NiSbTe [P213], (001) surface, 12.5 Å film by HSEsol -> mean density of states in a window of roughly ±0.2 eV centred on EF 0.334 states/eV per atom
LuScO3 [Pnma] by r2SCAN+rVV10 -> volume 11.8 Å³ per atom